First-principles data

Within r2SCAN, B-Ta2O5 is found to have a hole mass (harmonic mean over directions) of 3.907 m_e.

TiIn3C3 (P63/mmc) was studied in PET-OMat-S (machine-learned potential) (remark: without LO-TO splitting), where its highest zone-center phonon equals 683 cm⁻¹.

Cs3Bi (P63/mmc) was studied in mBEEF (remark: doubtful: it includes the strain energy of another functional's geometry), where its formation energy equals -0.39 eV per atom.

Sn2Si5C6Ge (R3m) (under 7.5 GPa) was studied in r2SCAN, where its density of states within about 0.4 eV of the Fermi level equals 0.090 states/eV per atom.

NaTlO (Pmmn) was studied in HSE06 (remark: doubtful: it relaxed to a cell whose proportions differ from the given one's by over 8%), where its calculated smallest direct gap equals 2.207 eV, its hole mass (harmonic mean over directions) equals 1.231 m_e, its shear modulus (Hill average) equals 12.47 GPa, its Young's modulus (Hill average) equals 30.76 GPa, its Poisson's ratio (Hill average) equals 0.233 and its longitudinal speed of sound in a polycrystal equals 2.365 km/s.

HfSn4S4Se6 (P3m1) (+2% equibiaxial strain in (0001)) was studied in LDA, where its volume equals 23.6 Å³ per atom.

Ta3ZnN (Cmcm) was studied in r2SCAN, where its volume equals 14.1 Å³ per atom.

BePb3S2Se2 (R3m) was studied in r2SCAN, where its electron effective mass equals 0.80 electron masses.